W3MoTe7Se (space group Pm) | MACE-MPA-0 (machine-learned potential) (remark: doubtful: it includes the strain energy of another functional's geometry) | formation energy referenced to the Pm phases of W3MoTe8 and W3MoSe8 18.43 meV per atom